Computed values

At the r²SCAN level, YMn2GeN (Cmcm) shows a 4p orbital population per Ge atom (occupied states) of 3.4, an occupied Ge 4p band center relative to the Fermi level of -3.51 eV, a 2p orbital population per N atom (occupied states) of 4.3 and an occupied N 2p band center relative to the Fermi level of -4.68 eV.